First-principles data

When wurtzite GaN with 12.5% Li and 12.5% Ta on the cation sublattice (fully relaxed, one Ga36Li6Ta6N48 SQS, uniform switching through the layered hexagonal (P6_3/mmc) structure) is calculated with DFT-PBEsol (remark: not checked against measurements), the activation barrier for ferroelectric switching is 195.1 meV per formula unit, the energy of the switched state referenced to the as-built state, dopants staying on the same sites is -12.6 meV per formula unit and the spontaneous polarisation along c, taken as half the switched charge is 115.1 μC/cm2. We ran HSE06 on r²SCAN+rVV10 geometries on wurtzite AlN doped with 33.3% Y on the cation sites ((0001) film with ε_xx = ε_yy = +3% in the film plane, one Al32Y16N48 SQS supercell, all dipoles reversed together via the layered hexagonal structure) (remark: not checked against measurements) and found that its activation barrier for ferroelectric switching is 186.8 meV per formula unit. We ran DFT-PBEsol on wurtzite Al0.67Sc0.33N with Y on 16.7% of the cation sites ((0001) film at -2% biaxial strain, one quasi-random Al24Sc16Y8N48 cell, uniform polarization reversal through the layered hexagonal structure) (remark: not checked against measurements) and found that its activation barrier for ferroelectric switching is 224.3 meV per formula unit and its energy of the switched state referenced to the as-built state, dopants staying on the same sites is -0.7 meV per formula unit. We ran DFT (LDA) on Pca2₁ Hf0.5Zr0.5O2 with Al on 6.25% and Ta on 6.25% of the cation sites (Hf14Zr14Al2Ta2O64 SQS (one configuration), (001) film strained biaxially by -2%, collective polarization reversal, anions crossing the cation planes, Pbcm-mediated) (remark: not checked against measurements) and found that its activation barrier for ferroelectric switching is 125.1 meV per formula unit, its energy of the switched state referenced to the as-built state, dopants staying on the same sites is 1.7 meV per formula unit and its spontaneous polarisation along c, taken as half the switched charge is 70.8 μC/cm2. When polar orthorhombic (Pca21) ZrO2 ((011) film at -1% biaxial strain, uniform polarization reversal with oxygen crossing the cation planes, through Pbcm) is calculated with DFT-PBEsol (remark: not checked against measurements), the activation barrier for ferroelectric switching is 135.4 meV per formula unit and the spontaneous polarisation along c, taken as half the switched charge is 65.3 μC/cm2. When wurtzite GaN with 25% Be and 25% Sn on the cation sublattice (fully relaxed, one Ga24Be12Sn12N48 SQS, uniform switching through the layered hexagonal (P6_3/mmc) structure) is calculated with DFT-PBEsol (remark: not checked against measurements), the activation barrier for ferroelectric switching is 342.7 meV per formula unit, the energy of the switched state referenced to the as-built state, dopants staying on the same sites is 11.8 meV per formula unit and the spontaneous polarisation along c, taken as half the switched charge is 132.7 μC/cm2. We ran DFT (LDA) on wurtzite BeO doped with 33.3% Zn on the cation sites (zero stress, single Be32Zn16O48 SQS, lowest-energy unconstrained switching path found, 48 f.u. reversed) (remark: not checked against measurements) and found that its activation barrier for ferroelectric switching is 46.3 meV per formula unit. When polar orthorhombic (Pca21) HfO2 with S on 6.25% of the anion sites (stress-free, Hf32O60S4 cell, uniform polarization reversal with oxygen crossing the cation planes, through Pbcm) is calculated with DFT-r2SCAN (remark: not checked against measurements), the activation barrier for ferroelectric switching is 98.7 meV per formula unit, the energy of the switched state referenced to the as-built state, dopants staying on the same sites is -0.1 meV per formula unit and the spontaneous polarisation along c, taken as half the switched charge is 56.5 μC/cm2. When polar orthorhombic (Pca21) ZrO2 with Ba on 6.25% of the cation sites and compensating vacancies on 3.12% of the O sites ((111) film at 0% biaxial strain, one quasi-random Zr30Ba2O62 cell, uniform polarization reversal with oxygen crossing the cation planes, through Pbcm) is calculated with DFT-PBEsol (remark: not checked against measurements), the activation barrier for ferroelectric switching is 114.7 meV per formula unit, the energy of the switched state referenced to the as-built state, dopants staying on the same sites is 0.1 meV per formula unit and the spontaneous polarisation along c, taken as half the switched charge is 60.3 μC/cm2. When wurtzite AlN with 16.7% Zn and 16.7% Zr on the cation sublattice ((0001) film with ε_xx = ε_yy = -2% in the film plane, one Al32Zn8Zr8N48 SQS supercell, all dipoles reversed together via the layered hexagonal structure) is calculated with DFT (LDA) (remark: not checked against measurements), the activation barrier for ferroelectric switching is 420.7 meV per formula unit, the energy of the switched state referenced to the as-built state, dopants staying on the same sites is -8.0 meV per formula unit and the spontaneous polarisation along c, taken as half the switched charge is 131.5 μC/cm2. When wurtzite AlN with oxygen substituted on 6.25% of anion sites and a compensating cation-vacancy concentration of 2.08% of cation sites ((0001) film at +2% biaxial strain, Al47N45O3 cell, lowest unconstrained path found for polarization reversal in 48 formula units) is calculated with DFT (LDA) (remark: not checked against measurements), the activation barrier for ferroelectric switching is 75.1 meV per formula unit. We ran DFT-PBEsol on polar orthorhombic (Pca21) Hf0.5Zr0.5O2 with Y on 9.38% of the cation sites and V on 9.38% of the cation sites (stress-free, one quasi-random Hf13Zr13Y3V3O64 cell, uniform polarization reversal with oxygen crossing the cation planes, through Pbcm) (remark: not checked against measurements; the polar phase is strongly distorted) and found that its activation barrier for ferroelectric switching is 107.5 meV per formula unit, its energy of the switched state referenced to the as-built state, dopants staying on the same sites is 12.2 meV per formula unit and its spontaneous polarisation along c, taken as half the switched charge is 81.5 μC/cm2. When Hf0.5Zr0.5O2:Sr (Pca2₁, 3.12% cation-site substitution, 1.56% of O sites vacant for charge balance) (film orientation (001), biaxial strain -2%, one Zr16Hf15SrO63 SQS, switching path: uniform, via tetragonal) is calculated with r²SCAN+rVV10 (remark: not checked against measurements), the activation barrier for ferroelectric switching is 57.2 meV per formula unit, the energy of the switched state referenced to the as-built state, dopants staying on the same sites is 36.6 meV per formula unit and the spontaneous polarisation along c, taken as half the switched charge is 53.4 μC/cm2. When HfO2:Gd (Pca2₁, 12.5% cation-site substitution, 3.12% of O sites vacant for charge balance) (ε = -2% (biaxial), (111) film, Hf28Gd4O62 SQS supercell, uniform P reversal, spacer and polar layers trading places) is calculated with DFT-PBEsol (remark: not checked against measurements; includes an atom's hop to another site), the activation barrier for ferroelectric switching is 57.0 meV per formula unit, the energy of the switched state referenced to the as-built state, dopants staying on the same sites is 49.0 meV per formula unit and the spontaneous polarisation along c, taken as half the switched charge is 45.4 μC/cm2. We ran DFT (LDA) on Hf0.5Zr0.5O2:Al (Pca2₁, 6.25% cation-site substitution, 1.56% of O sites vacant for charge balance) (film orientation (001), biaxial strain +1%, one Hf15Zr15Al2O63 SQS, switching path: uniform, via tetragonal) (remark: not checked against measurements; the tetragonal structure is distorted) and found that its activation barrier for ferroelectric switching is 46.3 meV per formula unit, its energy of the switched state referenced to the as-built state, dopants staying on the same sites is 35.1 meV per formula unit and its spontaneous polarisation along c, taken as half the switched charge is 44.2 μC/cm2. When wurtzite ZnO with 4.17% Na and 4.17% B on the cation sublattice (fully relaxed, one Zn44Na2B2O48 SQS, uniform switching through the layered hexagonal (P6_3/mmc) structure) is calculated with HSE06 on r²SCAN+rVV10 geometries (remark: not checked against measurements), the activation barrier for ferroelectric switching is 143.0 meV per formula unit. When polar orthorhombic (space group No. 29) HfO2 co-substituted with La (3.12% of cation sites) and Y (3.12% of cation sites) plus compensating O-site vacancies (1.56% of O sites) (fully relaxed, one Hf30LaYO63 SQS, uniform switching through the tetragonal P4_2/nmc structure) is calculated with r²SCAN+rVV10 (remark: not checked against measurements; the tetragonal structure is distorted), the activation barrier for ferroelectric switching is 69.5 meV per formula unit, the energy of the switched state referenced to the as-built state, dopants staying on the same sites is 32.8 meV per formula unit and the spontaneous polarisation along c, taken as half the switched charge is 48.7 μC/cm2. We ran DFT (LDA) on HfO2:Eu (Pca2₁, 6.25% cation-site substitution, 1.56% of O sites vacant for charge balance) (zero stress, single Hf30Eu2O63 SQS, lowest-energy unconstrained switching path found, 32 f.u. reversed) (remark: not checked against measurements) and found that its activation barrier for ferroelectric switching is 47.4 meV per formula unit. When wurtzite AlN with 16.7% Zn and 16.7% Hf on the cation sublattice ((0001) film with ε_xx = ε_yy = -3% in the film plane, one Al32Zn8Hf8N48 SQS supercell, all dipoles reversed together via the layered hexagonal structure) is calculated with r²SCAN+rVV10 (remark: not checked against measurements), the activation barrier for ferroelectric switching is 522.0 meV per formula unit, the energy of the switched state referenced to the as-built state, dopants staying on the same sites is -8.1 meV per formula unit and the spontaneous polarisation along c, taken as half the switched charge is 137.4 μC/cm2. When Pca2₁ Hf0.5Zr0.5O2 with Al on 6.25% and W on 3.12% of the cation sites (zero stress, single Zr15Hf14Al2WO64 SQS, lowest-energy unconstrained switching path found, 32 f.u. reversed) is calculated with r²SCAN+rVV10 (remark: not checked against measurements; may be too low; the saddle is unconfirmed), the activation barrier for ferroelectric switching is 15.8 meV per formula unit. When Pca2₁ HfO2 with Ca on 6.25% and Ta on 12.5% of the cation sites (fully relaxed, one Hf26Ta4Ca2O64 SQS, uniform switching through the tetragonal P4_2/nmc structure) is calculated with DFT (LDA) (remark: not checked against measurements), the activation barrier for ferroelectric switching is 62.8 meV per formula unit, the energy of the switched state referenced to the as-built state, dopants staying on the same sites is -13.4 meV per formula unit and the spontaneous polarisation along c, taken as half the switched charge is 56.3 μC/cm2. We ran DFT-PBEsol on Pca2₁ Hf0.5Zr0.5O2 with Sr on 3.12% and Ta on 6.25% of the cation sites (fully relaxed, one Zr15Hf14Ta2SrO64 SQS, uniform switching through the tetragonal P4_2/nmc structure) (remark: not checked against measurements) and found that its activation barrier for ferroelectric switching is 50.3 meV per formula unit, its energy of the switched state referenced to the as-built state, dopants staying on the same sites is -5.6 meV per formula unit and its spontaneous polarisation along c, taken as half the switched charge is 54.3 μC/cm2. When wurtzite AlN with Ca on 8.33% of the cation sites and Zr on 8.33% of the cation sites ((0001) film at -2% biaxial strain, one quasi-random Al40Ca4Zr4N48 cell, uniform polarization reversal through the layered hexagonal structure) is calculated with DFT-r2SCAN (remark: not checked against measurements), the activation barrier for ferroelectric switching is 508.1 meV per formula unit, the energy of the switched state referenced to the as-built state, dopants staying on the same sites is 18.0 meV per formula unit and the spontaneous polarisation along c, taken as half the switched charge is 132.7 μC/cm2. We ran DFT (LDA) on Hf0.5Zr0.5O2:Be (Pca2₁, 3.12% cation-site substitution, 1.56% of O sites vacant for charge balance) (Zr16Hf15BeO63 SQS (one configuration), (001) film strained biaxially by +2%, collective polarization reversal, anions crossing the cation planes, Pbcm-mediated) (remark: not checked against measurements) and found that its activation barrier for ferroelectric switching is 138.1 meV per formula unit, its energy of the switched state referenced to the as-built state, dopants staying on the same sites is 0.2 meV per formula unit and its spontaneous polarisation along c, taken as half the switched charge is 71.8 μC/cm2.